DFT results

| Compound | Space group | Functional | Result |
|---|---|---|---|
| Co<sub>2</sub>CuGa<sub>3</sub> | P4/mmm | r2SCAN | n(Co 3d) per atom summed over filled states 8.0; normalized first moment of the occupied Co 3d projected density of states about E<sub>F</sub> -1.78 eV; n(Cu 3d) per atom summed over filled states 9.7; normalized first moment of the occupied Cu 3d projected density of states about E<sub>F</sub> -3.93 eV; n(Ga 4s) per atom summed over filled states 1.1; normalized first moment of the occupied Ga 4s projected density of states about E<sub>F</sub> -7.77 eV |
| NiCuAuZn | F-43m | r2SCAN | n(Zn 3d) per atom summed over filled states 10; normalized first moment of the occupied Zn 3d projected density of states about E<sub>F</sub> -7.51 eV |
| C8H8O3 | Cc | r2SCAN+rVV10 | n(C 2p) per atom summed over filled states 2.7; band center ε_2p − E<sub>VBM</sub> of occupied C states -4.84 eV; n(H 1s) per atom summed over filled states 0.6; band center ε_1s − E<sub>VBM</sub> of occupied H states -5.61 eV; n(O 2p) per atom summed over filled states 4.5; band center ε_2p − E<sub>VBM</sub> of occupied O states -4.23 eV |
| Rb<sub>2</sub>La<sub>2</sub>CeS<sub>6</sub> | C2/m | r2SCAN+rVV10 | n(Ce 4f) per atom summed over filled states 1.0; band center ε_4f − E<sub>VBM</sub> of occupied Ce states -0.47 eV; n(S 3p) per atom summed over filled states 4.8; band center ε_3p − E<sub>VBM</sub> of occupied S states -1.05 eV |
| Gd<sub>3</sub>Ni | Pnma | r2SCAN | n(Gd 5d) per atom summed over filled states 2.2; normalized first moment of the occupied Gd 5d projected density of states about E<sub>F</sub> -1.46 eV; n(Gd 4f) per atom summed over filled states 7.0; normalized first moment of the occupied Gd 4f projected density of states about E<sub>F</sub> -5.49 eV; n(Ni 3d) per atom summed over filled states 8.8; normalized first moment of the occupied Ni 3d projected density of states about E<sub>F</sub> -2.10 eV |
| La<sub>3</sub>RhSe<sub>2</sub> | I4/mmm | r2SCAN+rVV10 | n(La 5d) per atom summed over filled states 2.0; normalized first moment of the occupied La 5d projected density of states about E<sub>F</sub> -2.96 eV; n(La 4f) per atom summed over filled states 0.2; normalized first moment of the occupied La 4f projected density of states about E<sub>F</sub> -2.52 eV; n(Rh 4d) per atom summed over filled states 8.3; normalized first moment of the occupied Rh 4d projected density of states about E<sub>F</sub> -2.69 eV |
| C8H14O10 | P21/c | r2SCAN+rVV10 | n(C 2p) per atom summed over filled states 2.4; band center ε_2p − E<sub>VBM</sub> of occupied C states -4.74 eV; n(H 1s) per atom summed over filled states 0.5; band center ε_1s − E<sub>VBM</sub> of occupied H states -5.58 eV; n(O 2p) per atom summed over filled states 4.7; band center ε_2p − E<sub>VBM</sub> of occupied O states -3.36 eV |
| Ba<sub>2</sub>GaSn<sub>4</sub> | P2<sub>1</sub>/m | r2SCAN | n(Sn 5s) per atom summed over filled states 1.5; normalized first moment of the occupied Sn 5s projected density of states about E<sub>F</sub> -7.08 eV; n(Sn 5p) per atom summed over filled states 3.0; normalized first moment of the occupied Sn 5p projected density of states about E<sub>F</sub> -2.29 eV |